formula, symmetry, case, method, Seebeck coefficient at 600 K and a carrier concentration of 1e+18 cm⁻³ [μV/K], Seebeck coefficient at 600 K and a carrier concentration of 1e+19 cm⁻³ [μV/K], Seebeck coefficient at 600 K and a carrier concentration of 1e+20 cm⁻³ [μV/K], Seebeck coefficient at 600 K and a carrier concentration of 1e+21 cm⁻³ [μV/K]
Bi14O16(SeO4)5, "C2, no. 5", n-type conduction, r²SCAN + SOC, -574, -376, -180, -35
Ba2GeS4, P21/m, electrons, HSE06 + SOC, -624, -426, -232, -76